1. MgSe2 (magnesium selenide) in R-3m, +3.6% equibiaxial strain in (0001), other strain components zero: DFT (LDA) lowest optical-branch frequency at the BZ center (negative for an imaginary mode) 78.86 cm^-1
2. Bi4As2Se3 in P-3m1, under uniaxial strain of -1% in the [1-100] direction: r2SCAN+D3(BJ) lowest optical-branch frequency at the BZ center (negative for an imaginary mode) 12.22 cm^-1
3. LuNi2Si2 (lutetium nickel silicide) in I4/mmm, under uniaxial strain of +1% in the [100] direction: PET-OMat-S (machine-learned potential) lowest optical-branch frequency at the BZ center (negative for an imaginary mode) 132.7 cm^-1
4. AlIn5P3As3 in P3m1: PET-OMat-S (machine-learned potential) lowest optical-branch frequency at the BZ center (negative for an imaginary mode) 31.27 cm^-1, average κL at 300 K 18.98 W/m-K, phonon thermal conductivity perpendicular to the c-axis at 300 K 21.04 W/m-K, κL along the c axis at 300 K 14.86 W/m-K, average κL at 300 K (isotopically pure) 19.03 W/m-K
5. HfTaNbIr intermetallic in F-43m: hybrid DFT (HSE06) lowest optical-branch frequency at the BZ center (negative for an imaginary mode) 139.8 cm^-1
6. In2S3 (indium sulfide) in R-3c, (11-20) biaxial strain, ε = -1%: MACE-MPA-0 (machine-learned potential) lowest optical-branch frequency at the BZ center (negative for an imaginary mode) 59.15 cm^-1
7. TlCu2InCl6 (thallium copper indium chloride) in R-3, under 2 GPa: DFT (r2SCAN) lowest optical-branch frequency at the BZ center (negative for an imaginary mode) 29.16 cm^-1
8. Ti3Ir2NiAl3 intermetallic in P-62m, (0001) biaxial strain, ε = +1.5%: MACE-MPA-0 (machine-learned potential) lowest optical-branch frequency at the BZ center (negative for an imaginary mode) 63.47 cm^-1
9. Hg3CdTeSSe2 in Amm2: Stillinger-Weber (force field) lowest optical-branch frequency at the BZ center (negative for an imaginary mode) 48.32 cm^-1
10. SrIn2SnO6 (strontium indium tin oxide) in R3: DFT-PBEsol lowest optical-branch frequency at the BZ center (negative for an imaginary mode) 114.5 cm^-1, average high-frequency dielectric constant 4.637, directionally averaged long-wavelength refractive index 2.153, birefringence (ne − no) -0.051
11. RbSnH (rubidium tin hydride) in Ama2, lattice fixed to that of KSnH: DFT (r2SCAN) lowest optical-branch frequency at the BZ center (negative for an imaginary mode) 50.51 cm^-1
12. Ga7P6As in R3m: PET-MAD-S 1.6 (machine-learned potential) lowest optical-branch frequency at the BZ center (negative for an imaginary mode) 41.54 cm^-1, average κL at 300 K 44.30 W/m-K, phonon thermal conductivity perpendicular to the c-axis at 300 K 49.08 W/m-K, κL along the c axis at 300 K 34.75 W/m-K, average κL at 300 K (isotopically pure) 46.40 W/m-K
13. V2In2N (vanadium indium nitride) in R-3m: PET-MAD-S 1.6 (machine-learned potential) lowest optical-branch frequency at the BZ center (negative for an imaginary mode) 59.97 cm^-1
14. Pb5HgS6 in P-3m1: SevenNet-l3i5 (machine-learned potential) lowest optical-branch frequency at the BZ center (negative for an imaginary mode) 19.59 cm^-1
15. MgNi2Ga intermetallic in P4/mmm: vdW-DF-cx lowest optical-branch frequency at the BZ center (negative for an imaginary mode) 127.2 cm^-1
16. Al3B2As5 in R3m, +2.4% equibiaxial strain in (10-10), other strain components zero: DFT (r2SCAN) lowest optical-branch frequency at the BZ center (negative for an imaginary mode) 58.96 cm^-1
17. defect chalcopyrite Ga2MnS4, (001) biaxial strain, ε = -1.5%: DFT (r2SCAN) lowest optical-branch frequency at the BZ center (negative for an imaginary mode) 104.6 cm^-1
18. PbGaIO6 in P312, +1% equibiaxial strain in (0001), other strain components zero: DFT-PBEsol lowest optical-branch frequency at the BZ center (negative for an imaginary mode) 75.08 cm^-1, average high-frequency dielectric constant 4.712, directionally averaged long-wavelength refractive index 2.171
19. Mg2NiAg3 in R-3m, on the lattice of Mg2NiCu3: DFT (r2SCAN) lowest optical-branch frequency at the BZ center (negative for an imaginary mode) -102.8 cm^-1
20. BaSrMgP2 (barium strontium magnesium phosphide) in Cmc2_1: hybrid DFT (HSE06) lowest optical-branch frequency at the BZ center (negative for an imaginary mode) 64.65 cm^-1
21. K2PtS2 (potassium platinum sulfide) in Immm, +3% equibiaxial strain in (010), other strain components zero: DFT (r2SCAN) lowest optical-branch frequency at the BZ center (negative for an imaginary mode) 79.03 cm^-1, average high-frequency dielectric constant 4.969, directionally averaged long-wavelength refractive index 2.229
22. Cd3ZnSe4 (cadmium zinc selenide) in R3m, under 3 GPa: PET-OMat-S+D3(BJ) (machine-learned potential) lowest optical-branch frequency at the BZ center (negative for an imaginary mode) 20.51 cm^-1
23. GaIn3SeS3 in Pm, (001) biaxial strain, ε = -3%: hybrid DFT (HSE06) lowest optical-branch frequency at the BZ center (negative for an imaginary mode) 44.26 cm^-1
24. Sb4SSe5 in C2/m: DFT-PBEsol lowest optical-branch frequency at the BZ center (negative for an imaginary mode) -54.24 cm^-1
25. Mo5Ru3 in Cmmm: hybrid DFT (HSE06) lowest optical-branch frequency at the BZ center (negative for an imaginary mode) -42.33 cm^-1
26. CdAg2GeSe3Te in Cm, (010) biaxial strain, ε = +1.6%: DFT (r2SCAN) lowest optical-branch frequency at the BZ center (negative for an imaginary mode) 28.96 cm^-1
27. MoTiGeC3 in P3m1, lattice fixed to that of TiMoSiC3: DFT (r2SCAN) lowest optical-branch frequency at the BZ center (negative for an imaginary mode) 62.41 cm^-1
28. TiNiB4 (titanium nickel boride) in Cmmm: PET-OMat-S (machine-learned potential) lowest optical-branch frequency at the BZ center (negative for an imaginary mode) 94.75 cm^-1
29. cubic Si3N4, (111) biaxial strain, ε = +3%: DFT (r2SCAN) lowest optical-branch frequency at the BZ center (negative for an imaginary mode) 296.1 cm^-1
30. C15 LaMg2 in Fd-3m: DFT-PBEsol lowest optical-branch frequency at the BZ center (negative for an imaginary mode) 55.30 cm^-1
31. C6Br4O6Ru2 in C2/m, under 1 GPa: HSE06+D3(BJ) lowest optical-branch frequency at the BZ center (negative for an imaginary mode) 34.66 cm^-1
32. Mo4Al3Pt in Fmm2: DFT-PBEsol lowest optical-branch frequency at the BZ center (negative for an imaginary mode) -38.70 cm^-1